Computed values

Ag₂Au₄Sn (Cmmm); r2SCAN meta-GGA; worst-axis ρ0λ 13.1 ×10⁻¹⁶ Ω m²
Ga₂In₂Sn (P4/mbm); r2SCAN meta-GGA; worst-axis ρ0λ 12.1 ×10⁻¹⁶ Ω m²